First-principles data

Ca2FN (space group R3m) / r²SCAN / ΔE(VB1–VB2) 0.00 eV
C2H8N2 (space group P21/c) / r²SCAN+rVV10 / ΔE(VB1–VB2) 0.34 eV